Ga4Sn3Pb (I-42m) by r2SCAN → formation energy 0.17 eV per atom
Hf3Ti4N7 (Immm), applied [100]–[010] shear of +3.6% by PBE → mean distance to the nearest neighbour 2.159 Å, shortest distance from N to its first shell of neighbours 2.127 Å, longest distance from N to its first shell of neighbours 2.265 Å
YLuO3 (P-3m1) by PBE → hole mass (harmonic mean over directions) 1.197 m_e
GaP (F-43m), on the lattice of InP by PBE → bulk modulus 19 GPa [observed: unstrained GaP (zincblende, F-43m): bulk modulus = 88.2 GPa (ultrasonic)]